Calculated properties

RPBE//rev-vdW-DF2 predicts that the reaction SiH4* + Cl* → SiH3* + HCl* on Mo(110) (remark: not checked against measurements) has an energy of reaction with all species adsorbed separately of 1.91 eV.
optB88-vdW//rev-vdW-DF2 predicts that the reaction CC(CF3)O* → CF3CO* + C* on Ru(0001) (remark: not checked against measurements) has an energy of reaction with all species adsorbed separately of -0.08 eV.